Computed values

| formula | symmetry | system | method | remark | result |
|---|---|---|---|---|---|
| 4H-silicon carbide | - | vanadium replacing silicon neighboring scandium replacing silicon, Si_k–Si_k site pair, M(q = -1) = 1 μ_B, M(q = -2) = 2 μ_B | r²SCAN | the pair isn't bound at some charges | generalised configuration coordinate offset ΔQ between the -1 and -2 charge states 0.69 amu^½ Å; max. atomic displacement, -1/-2 0.11 Å |
| alpha-Al2O3 | R-3c | Si on Al's site, net spin 1 μB at charge -2 and 0 μB at charge -3 | HSE06 | - | generalised configuration coordinate offset ΔQ between the -2 and -3 charge states 5.17 amu^½ Å; max. atomic displacement, -2/-3 0.74 Å |